formula  symmetry  system  method  remark  result
orthorhombic Ta₃N₅  #63  Br_N defect, 8f Wyckoff site, 3 Ta neighbours, mean distance 2.01 Å  DFT-HSE06  -  distance from the Br atom to its nearest neighbour, Ta (charge +2) 2.53 Å; displacement of the Br atom from the lattice site (charge +2) 1.09 Å
gaseous SiMe(NH2)3  -  name: triamino(methyl)silane  B2GP-PLYP-D3(BJ)//ωB97X-D3(BJ)  not checked against measurements  vertical ionization energy 9.04 eV; adiabatic ionization energy 8.43 eV
gas-phase reaction SiBr2I2 → SiBr2I + I  -  -  CCSD(T)//PBE0-D3(BJ)  -  reaction enthalpy at 298 K 281.3 kJ/mol
zinc-blende AlAs  #216  N_As defect, neutral charge state  PBEsol (partly with r2SCAN force constants) + T-matrix and Boltzmann transport  the same calculation in r2SCAN missed its lab check  threshold defect concentration (lowering the lattice thermal conductivity at 300 K by 10%) 8.7e+18 cm⁻³; threshold defect concentration (lowering the lattice thermal conductivity at 300 K by 50%) 1.4e+20 cm⁻³
heterogeneous reaction WO₂Cl₂(gas) + 2 SiCl₄(gas) + 7 H₂(gas) → WSi₂(solid) + 10 HCl(gas) + 2 H₂O(gas)  -  -  r2SCAN+rVV10//rev-vdW-DF2  this method missed its lab check, putting depositions too far uphill  electronic reaction energy 5.85 eV; reaction free energy with each gas at 1 bar (200 °C) 4.53 eV; reaction free energy with each gas at 1 bar (300 °C) 4.17 eV; reaction free energy with each gas at 1 bar (400 °C) 3.83 eV
ZrO₂ in the tetragonal P42/nmc phase with 3.12% magnesium and 3.12% molybdenum substitution on the cation sublattice  -  0 GPa, Zr₃₀MgMoO₆₄ quasirandom supercell, single configuration  r2SCAN+rVV10  not checked against measurements  mean optical permittivity 5.11
monoclinic (P21/c) ZrO2 with Mo on 12.5% of the cation sites and compensating vacancies on 6.25% of the cation sites  -  stress-free, one quasi-random Zr26Mo4O64 cell  DFT-PBEsol  not checked against measurements  theoretical band gap (counting any defect levels) 1.89 eV
amorphous-phase InGaZnO₄  -  O atom (bonded to 2 In, 1 Ga and 1 Zn; 3.17 Å from the defect) at an O vacancy holding one H (charge -1; as H on metal; the missing O was bonded to 2 In and 1 Zn; nearest metals In at 2.0 Å, In at 2.1 Å, Zn at 2.4 Å, Ga at 2.8 Å and Ga at 2.9 Å)  DFT-r2SCAN  not checked against measurements; a learned potential made the glass; metals trap two of the electrons, and in HSE06 such forms are almost never as stable as charge +1; without the cell's charged background, about 0.2 eV higher per unit of positive charge; with the core hole its sign may differ  initial-state O 1s binding-energy shift (relative to its element's mean in the defect-free film) -0.41 eV; initial-state O 1s binding-energy shift (relative to the same atom without the defect) -0.12 eV
reaction AlH2(EtCp)* → AlH2* + (EtCp)* on Al-terminated RuAl(100)  -  -  optB88-vdW//rev-vdW-DF2  this method puts whole depositions too far uphill  reaction energy (each species adsorbed separately) 0.20 eV
Si-decorated Σ11 (113)[1-10] STGB of FCC Rh  -  solute coverage of 1.19 nm⁻²  RPBE  the same calculation in r2SCAN missed its lab check  segregation energy from its most stable site in bulk Rh (negative if bound) (most stable site) -0.29 eV
hydroxylated m-ZrO₂(-111) with 4.5 bridging OH/nm²  -  reaction C2H3O2* + H2 → AcOH + H* at a full inhibitor layer of acetic acid (bound by AcOH + OH* → C2H3O2* + H2O; 4.5 per nm²), supercell area 1.33 nm², p_gas = 10 Pa  transition-state theory on r2SCAN+rVV10  this method missed its lab check on layers' densities and losses; an unconfirmed saddle; the loss may only thin the layer; with estimated vibrations  log10 of the net rate per site in s⁻¹, ignoring competing reactions (150 °C) -20.3; log10 of the net rate per site in s⁻¹, ignoring competing reactions (250 °C) -15.0; log10 of the net rate per site in s⁻¹, ignoring competing reactions (350 °C) -11.3; log10 of the net rate per site in s⁻¹, ignoring competing reactions (450 °C) -8.8
N_Se adjacent to V_Se in the same Se plane, free-standing 2H-WSe₂ single layer  -  -  r2SCAN+rVV10  not checked against measurements  formation energy when neutral (from N2 gas and solid Se) 4.00 eV